Calculated properties

With optB88-vdW, we obtain for a (101)-oriented MgNb2Rh3 surface (space group #123) (11.2 Å slab) a density of states within about 0.2 eV of the Fermi energy of 0.777 states/eV per atom.

With r2SCAN, we obtain for a (001) thin film of Au2Cu (roughly 11 Å in thickness, outermost Au sites occupied by Pd) a work function φ of 5.0 eV.

With HSE06, we obtain for a neutral vanadium vacancy defect in NiO6V2 (space group #15) (relative to the pure elements, supercell of 36 atoms) an E_f of 15.4 eV.

With PET-MAD-S 1.6 (machine-learned potential), we obtain for HfN4Ti2Zr (space group #99) a formation energy per atom of -1.9 eV/atom.

With LDA, we obtain for TiS3 (space group Cmcm) (remark: doubtful: it includes the strain energy of another functional's geometry) a formation energy per atom of -1.2 eV/atom.

Calculations on neutral antisite Ga on the Sc sublattice (site 2 of 4) in GaN8Sc7 (space group #12) (relative to the pure elements, supercell of 32 atoms) with r2SCAN yield an E_f of 4.3 eV.

Calculations on a (001)-oriented AgSr2 surface (space group #62) (11.1 Å slab) with vdW-DF3-opt1 yield a density of states within about 0.2 eV of the Fermi energy of 0.642 states/eV per atom.

Calculations on NbTi (space group #129) with r2SCAN yield a volume of 18 Å^3/atom.

With LDA, we obtain for a (110)-oriented MoV surface (space group #221) (8.6 Å slab) a density of states within about 0.2 eV of the Fermi energy of 0.956 states/eV per atom.

With PBEsol, we obtain for Ni6Si6Zr (space group #191) (remark: doubtful: the average over energy may be far from the value at the Fermi level itself, and can even change the other way) a density of states within about 0.4 eV of the Fermi energy of 0.565 states/eV per atom.

With PBEsol, we obtain for CdNi4Yb (space group #216) a largest single-site spin moment (m_max) of 0.206 μB.

Calculations on Ba3NbO9Sn2 (space group #164) with r2SCAN (remark: doubtful: the cell and its end members may not have kept one structure) yield a BaSnO3–BaNbO3 mixing energy (Pm-3m endmembers as reference) of 45.19 meV per atom.